Calculated properties

Task: estimate the r²SCAN + spin-orbit coupling result for Y2MnFeGe2C (Cm, no. 8).
Answer: orbital moment of Mn with magnetisation in the [1 0 0.85] direction 0.016 Bohr magnetons, orbital moment of Fe with magnetisation in the [1 0 0.85] direction 0.073 Bohr magnetons, orbital moment of Mn with magnetisation in the [0.07 0 1] direction 0.010 Bohr magnetons and orbital moment of Fe with magnetisation in the [0.07 0 1] direction 0.045 Bohr magnetons

Task: estimate the r²SCAN + spin-orbit coupling result for V2W (P-3m1, no. 164).
Answer: V orbital moment for magnetization along the c axis -0.021 Bohr magnetons

Q: What does r²SCAN + spin-orbit coupling give for Fe4CoIr5 (Pmmm, no. 47)?
A: The m_orb(Co) for M ∥ b is 0.041 Bohr magnetons.

Q: What does r²SCAN + spin-orbit coupling give for Mn4Co3Ru (Pmmm, no. 47)?
A: The orbital moment of Ru for a-axis magnetisation is 0.075 Bohr magnetons and the m_orb(Ru) for M ∥ b is 0.070 Bohr magnetons.